Relaxed structures from a DFT study of interstitial O near the interface of amorphous HfO2 on amorphous In2O3

They can include metastable forms and reference structures, such as a clean host or a free molecule. Learned potentials proposed many of the starting structures, and made any amorphous part.

A periodic cell (Hf80In104O317, charge -2), relaxed in HSE06:
501
Lattice="11 11 0 -11 11 0 0 0 26.2338" pbc="T T T"
O -0.121 9.487 0.044
O -0.12 20.488 0.032
Hf -3.283 8.116 0.239
Hf 7.719 8.116 0.244
Hf -5.444 5.512 0.347
Hf 5.525 5.527 0.344
O -1.487 7.158 0.3
O -5.208 9.459 0.296
O 5.804 9.462 0.278
O -1.478 18.156 0.302
O -0.012 4.535 0.415
O 0.003 15.532 0.395
O 3.862 17.462 0.539
In 1.769 5.686 0.621
O 3.837 6.481 0.552
In -1.161 11.23 0.627
In 9.836 11.222 0.634
O -9.944 11.843 0.577
O 1.053 11.843 0.579
In 1.787 16.676 0.595
O -3.259 11.833 0.741
O 7.743 11.835 0.738
O 2.712 3.67 1.001
O 2.716 14.668 0.999
O -8.248 9.699 1.111
O 2.759 9.691 1.114
In 0.764 2.892 1.426
In -6.752 8.308 1.401
In 4.278 8.32 1.422
In 5.734 11.35 1.392
In -5.266 11.351 1.402
In 0.762 13.899 1.434
O -4.501 7.137 1.635
O 6.473 7.164 1.643
O -7.214 12.283 1.613
O 3.787 12.282 1.605
O -2.358 9.319 1.705
O 8.655 9.311 1.7
O -1.092 1.95 1.907
In -0.295 8.333 1.938
O -1.098 12.953 1.908
In -0.277 19.309 1.916
In -3.052 13.854 2.037
In 7.951 13.853 2.04
O 1.467 7.229 2.106
O -5.441 15.632 2.115
O 5.576 15.618 2.12
O 1.503 18.223 2.085
In -8.885 11.156 2.458
In 2.111 11.153 2.452
O -4.884 13.037 2.621
O 6.121 13.025 2.621
In -6.8 14.082 2.703
In 4.197 14.086 2.69
O 1.014 4.744 2.902
O -2.698 15.738 2.927
O 1.001 15.738 2.892
O -2.7 4.721 2.978
O 0.213 10.16 3.106
O 0.226 21.147 3.074
O 5.651 10.191 3.212
O 1.361 1.949 3.297
O -5.347 10.227 3.252
O 1.359 12.946 3.297
In -4.411 5.909 3.435
O -6.805 7.6 3.38
O 4.191 7.585 3.391
In -3.526 9.212 3.368
In 7.478 9.19 3.361
In -4.409 16.896 3.434
In -0.831 5.322 3.63
In -0.842 16.306 3.635
In 2.353 6.464 3.805
O -0.986 7.416 3.751
In 2.353 17.455 3.803
O -0.923 18.413 3.76
In -0.714 1.443 3.934
In -0.722 12.433 3.93
O -2.759 13.027 4.106
O 8.258 13.027 4.096
O 3.487 4.511 4.177
O 3.481 15.538 4.16
O 7.231 7.541 4.468
O -3.822 7.572 4.478
O -8.326 10.566 4.514
O 2.684 10.573 4.484
In 6.347 11.964 4.548
In -4.659 11.971 4.574
O -6.634 13.017 4.65
O 4.353 13.054 4.62
In 1.574 3.612 4.669
In 1.57 14.616 4.659
O -0.562 3.418 4.764
O -0.57 14.405 4.752
In -6.782 9.061 4.885
In 4.22 9.076 4.871
O 7.931 10.463 4.907
O -3.112 10.454 4.96
In 0.804 20.582 5.036
In 0.817 9.627 5.09
O 2.236 8.054 5.307
O 2.24 19.038 5.31
O -4.568 5.019 5.4
O -4.566 15.986 5.401
In -2.678 3.565 5.549
O 1.272 5.582 5.576
In -2.049 7.497 5.648
In -2.676 14.536 5.588
O 1.261 16.582 5.573
O -0.276 0.466 5.688
O -1.757 5.472 5.692
O -0.324 11.46 5.692
O -1.757 16.448 5.688
In -1.998 18.479 5.655
In -6.194 14.72 5.813
In 4.801 14.753 5.793
O 5.12 10.737 6.081
In -7.791 11.876 6.137
In 3.219 11.912 6.085
O -5.927 10.694 6.176
O -4.31 13.363 6.25
O 6.686 13.404 6.19
O 1.828 2.531 6.424
O 1.81 13.566 6.426
O -0.622 19.888 6.446
O -0.655 8.88 6.457
O 4.673 7.944 6.621
In 9.018 10.531 6.636
O -6.362 7.937 6.658
In -2.028 10.533 6.684
In 2.63 6.704 6.977
In 2.613 17.712 7.003
In -0.245 4.96 7.064
In -4.98 6.34 7.148
In 6.032 6.327 7.138
In -0.231 15.915 7.063
O 4.18 5.214 7.191
O -3.41 7.832 7.196
O 7.622 7.843 7.174
O 4.187 16.229 7.195
O -1.355 3.104 7.435
O 4.218 13.37 7.424
O -1.372 14.076 7.414
In 0.348 1.565 7.541
O 1.905 10.918 7.474
In 0.337 12.537 7.526
O -6.787 13.348 7.462
O -9.092 10.906 7.622
In 5.989 12.334 7.795
In -5.288 9.327 7.916
In 5.791 9.296 7.893
In -5.014 12.342 7.9
O 7.429 10.763 7.992
O -3.61 10.739 8.084
O 1.59 16.023 8.147
O 1.554 4.979 8.158
O -0.881 17.489 8.276
O -0.922 6.466 8.355
O -0.877 11.05 8.387
O 10.145 11.074 8.381
In 2.955 3.583 8.545
O 1.662 7.622 8.508
In 2.94 14.559 8.538
O -3.739 5.138 8.608
In 0.297 9.152 8.567
O -3.71 16.09 8.578
O 1.706 18.691 8.579
In 0.388 20.259 8.6
O 4.713 10.891 8.864
O -6.28 10.932 9.043
In -2.755 7.149 9.121
O 5.966 7.555 9.062
In -2.7 18.116 9.071
O -5.052 7.661 9.151
In -2.312 3.459 9.345
O 1.489 13.132 9.334
In -2.325 14.439 9.335
O 1.509 2.142 9.374
In 2.657 11.265 9.483
O 6.634 13.341 9.525
In -8.319 11.33 9.621
O -4.404 13.345 9.62
O -1.474 8.821 9.729
In 0.716 17.078 9.731
O -1.422 19.835 9.69
In 0.721 6.058 9.751
O -0.566 15.362 9.851
O -0.563 4.344 9.975
In -2.346 10.773 10.045
In 8.644 10.758 9.966
O 4.047 4.23 10.131
O 4.019 15.217 10.133
O 1.4 9.85 10.219
In 6.009 15.43 10.155
In -4.959 15.453 10.174
O -9.608 9.947 10.432
O -1.686 1.764 10.618
O 6.705 9.914 10.583
O -1.668 12.794 10.595
In 5.669 11.707 10.723
O -4.256 10.002 10.884
In -5.382 11.782 10.926
O 3.73 12.19 11.035
In 0.33 2.873 11.089
In 5.721 7.95 11.111
In 0.365 14.014 11.062
O -3.065 18.211 11.15
O -3.104 7.273 11.214
O 3.607 7.446 11.212
In -5.324 7.937 11.218
O -3.203 4.179 11.279
O -7.368 12.115 11.336
O -3.191 15.207 11.287
O 3.568 18.37 11.34
O 1.659 4.736 11.521
O 0.526 7.2 11.467
O 1.599 15.834 11.486
O 0.408 18.18 11.452
O -5.29 5.803 11.742
O 5.732 5.862 11.731
In -1.367 19.247 11.825
In 3.648 5.409 11.912
In -1.313 8.219 11.867
In 2.095 8.697 11.901
In 1.981 19.562 11.867
In 3.618 16.31 11.978
O -1.829 10.306 12.108
O 8.989 10.257 12.058
O 6.728 12.076 12.421
In 8.243 13.522 12.421
In -2.659 13.553 12.424
O -4.204 12.161 12.541
O 0.952 1.571 12.708
In -3.342 5.777 12.73
O 1.928 10.648 12.732
O 1.001 12.97 12.744
O -0.861 14.77 12.834
In -3.343 16.781 12.766
O -0.768 3.654 12.857
In 3.119 12.784 12.889
In 0.234 5.505 12.951
In -7.975 13.215 13.027
O -6.522 14.618 13.049
In 0.191 16.551 13.016
O 5.9 8.683 13.102
O -5.187 8.699 13.194
In -3.706 10.216 13.242
In -0.142 11.006 13.167
O 4.246 14.56 13.152
In 7.208 10.253 13.322
In 10.465 10.996 13.309
O 0.16 20.064 13.298
O -1.524 6.642 13.355
O -0.011 8.9 13.443
O -1.568 17.795 13.425
O -7.931 9.105 13.538
O 3.205 8.552 13.752
O -1.649 12.544 13.989
O 9.239 12.547 14.005
O 3.947 5.867 14.125
O 7.121 14.395 14.13
O 1.601 3.898 14.214
O -3.767 14.597 14.163
O 3.955 17.037 14.175
O 1.374 15.188 14.338
O -4.302 5.944 14.549
O -4.494 17.175 14.52
Hf 0.098 2.662 14.591
Hf 4.75 7.748 14.611
O 3.836 11.859 14.572
O -7.346 12.027 14.596
Hf 0.129 13.677 14.595
Hf -6.534 8.074 14.684
O 8.737 9.347 14.695
In 2.369 10.236 14.727
O 0.789 17.613 14.741
O 0.731 6.366 14.799
O -2.44 9.079 14.793
In -8.762 10.474 14.809
Hf -5.651 15.266 14.772
Hf 5.302 15.259 14.771
O 0.492 0.584 15.114
O -4.082 11.34 15.15
O 0.61 11.573 15.128
Hf -0.562 19.096 15.135
Hf -0.568 8.01 15.168
O 6.889 11.355 15.188
Hf 2.41 5.503 15.535
Hf 2.375 16.535 15.544
O -1.355 3.616 15.649
Hf -3.03 13.204 15.562
Hf 7.903 13.207 15.621
O -1.355 14.632 15.643
O 1.206 8.807 15.766
O 1.159 19.955 15.752
O 3.586 3.834 15.941
O -4.987 8.333 15.887
O 6.225 8.454 15.86
O 3.528 14.861 15.935
O -7.178 9.788 16.074
Hf -6.07 11.609 16.186
O -5.09 13.587 16.214
O -1.789 6.485 16.286
O 3.421 7.134 16.299
O 3.772 9.819 16.329
Hf 4.897 11.574 16.259
O 5.872 13.611 16.278
O -1.813 17.502 16.256
O 3.274 18.239 16.301
Hf -3.876 6.823 16.387
Hf -2.909 10.077 16.499
Hf 8.069 10.072 16.524
Hf -3.83 17.845 16.487
O 0.878 2.47 16.612
O -1.851 11.842 16.573
O 9.132 11.829 16.602
O 0.865 13.487 16.617
O -5.325 5.342 16.665
O -5.244 16.322 16.668
O -0.942 9.408 16.918
O -0.996 20.329 16.931
Hf -1.63 4.727 17.293
Hf 2.379 8.555 17.344
Hf 0.114 11.729 17.321
Hf -1.615 15.707 17.285
Hf 0.079 0.796 17.402
O 1.766 5.052 17.393
O 1.718 16.09 17.404
Hf 2.252 19.575 17.376
O -2.99 3.229 17.477
O -4.76 10.701 17.474
O 6.28 10.723 17.526
O -2.97 14.208 17.46
O -7.338 12.16 17.626
Hf 2.574 3.119 17.651
O -3.188 8.367 17.734
O 3.642 12.222 17.667
Hf 2.546 14.128 17.653
O 7.815 8.35 17.815
O -9.523 10.437 17.936
O 1.474 10.376 17.977
Hf -4.756 14.965 17.984
Hf 6.206 14.996 17.973
O 0.68 7.483 18.144
O 0.658 18.508 18.144
O -3.391 5.615 18.232
O -3.356 16.594 18.263
O -6.592 14.428 18.561
O 4.372 14.495 18.568
O -0.389 4.455 18.787
Hf -1.036 8.603 18.812
O -2.524 10.36 18.827
O -0.408 15.443 18.799
O 8.489 10.359 18.852
Hf -1.076 19.609 18.852
O 1.503 1.69 18.956
O -0.894 12.51 19.029
O 1.504 12.679 18.955
O -0.913 1.551 19.055
Hf -4.423 9.653 19.111
O 3.179 9.024 19.242
O -7.825 9.052 19.193
Hf 6.572 9.659 19.157
Hf 1.209 5.838 19.351
O -5.166 7.83 19.398
O 5.829 7.826 19.419
Hf 2.9 11.146 19.372
Hf -8.077 11.16 19.379
Hf 1.199 16.826 19.366
O 2.138 3.891 19.647
O 3.15 6.254 19.605
O 3.13 17.28 19.606
O 2.113 14.897 19.652
O -1.951 7.186 19.9
O -6.029 10.71 19.915
O 4.967 10.723 19.921
O -1.954 18.176 19.929
Hf 0.247 2.935 20.135
Hf 0.235 13.907 20.113
O -4.862 15.445 20.082
O 6.138 15.446 20.092
Hf -3.857 6.382 20.204
Hf -3.86 17.377 20.232
O -0.515 9.867 20.283
O -0.506 20.893 20.29
Hf -2.033 11.562 20.418
Hf -6.98 7.681 20.516
Hf 4.014 7.659 20.538
Hf 8.956 11.579 20.451
Hf -6.905 14.66 20.526
Hf 4.085 14.661 20.531
O -3.782 12.77 20.614
O 7.219 12.776 20.637
O 0.491 7.411 20.662
O 0.48 18.424 20.654
O -7.328 12.69 20.795
O 3.667 12.695 20.805
O -3.815 10.21 21.066
O 7.186 10.223 21.084
O 0.283 4.898 21.188
O -9.065 10.735 21.226
O 1.927 10.734 21.234
O 0.275 15.903 21.193
O -2.575 5.12 21.299
O -1.401 13.446 21.335
O -2.58 16.116 21.317
O -1.388 2.45 21.355
O -5.526 6.643 21.512
O 5.479 6.623 21.535
Hf -5.359 11.747 21.531
Hf 5.621 11.765 21.536
Hf -1.1 6.518 21.842
Hf 0.845 9.077 21.752
Hf -3.56 14.465 21.84
Hf 7.432 14.483 21.845
Hf 0.844 20.085 21.753
Hf -1.099 17.514 21.852
O 1.108 2.459 22.001
O 3.207 4.694 21.996
O -3.194 7.564 22.019
O 1.094 13.452 21.997
O 3.196 15.701 21.994
O -3.2 18.566 22.029
O 2.776 8.047 22.078
O -5.62 13.833 22.147
O 2.776 19.061 22.057
O 5.373 13.84 22.157
O -1.669 11.091 22.382
O 9.327 11.096 22.4
O -0.988 8.493 22.664
O -6.728 10.922 22.746
O 4.271 10.923 22.75
O -0.991 19.497 22.667
Hf -8.503 12.06 22.816
Hf 2.487 12.058 22.817
Hf -2.952 9.534 22.89
Hf 8.043 9.534 22.907
Hf 1.326 4.438 23.012
Hf 1.318 15.43 23.007
O -4.55 4.773 23.21
O 0.669 6.444 23.198
O -4.541 15.759 23.22
O 0.666 17.448 23.197
Hf -0.75 1.76 23.286
Hf -0.756 12.754 23.271
Hf -4.543 6.796 23.376
Hf 6.473 6.782 23.395
O -4.207 11.288 23.535
O -2.78 13.731 23.505
O 8.218 13.748 23.514
O -4.848 8.822 23.645
O 6.796 11.286 23.552
Hf -6.561 15.38 23.635
Hf 4.429 15.387 23.634
O 6.152 8.814 23.651
O -10.158 11.573 23.823
O 0.835 11.572 23.826
O -7.978 13.799 23.833
O 3.008 13.805 23.83
O 1.141 20.01 23.848
O -1.744 6.236 23.929
O 1.138 9.006 23.855
O -1.752 17.24 23.934
O -0.225 3.622 24.006
O 4.561 6.417 24.012
Hf 2.607 7.287 24.038
O -0.239 14.622 23.993
O 4.544 17.428 23.978
Hf 2.604 18.292 24.02
O 2.504 5.203 24.499
O 2.497 16.207 24.498
Hf -5.972 10.291 24.552
Hf 5.028 10.288 24.555
Hf -0.537 7.842 24.709
Hf -0.533 18.844 24.709
O -2.427 8.98 24.813
O 8.573 8.979 24.821
O -7.499 8.915 24.923
O 3.502 8.915 24.925
O -7.842 11.434 24.883
O 3.153 11.433 24.883
O -1.616 12.087 25.017
O 9.387 12.099 25.027
Hf -3.541 12.726 25.103
Hf 7.457 12.73 25.103
In -1.575 4.682 25.315
In -1.574 15.681 25.315
O -4.127 6.555 25.415
O -4.116 17.542 25.435
Hf -9.229 10.116 25.546
O -6.02 14.892 25.539
O 4.98 14.893 25.531
O 1.251 7.307 25.62
Hf 1.772 10.11 25.55
O -5.498 12.115 25.598
O 5.498 12.122 25.596
O 1.258 18.314 25.615
In -7.433 13.242 25.893
In 3.563 13.24 25.888
O -3.117 3.546 26.188
O -3.104 14.529 26.177
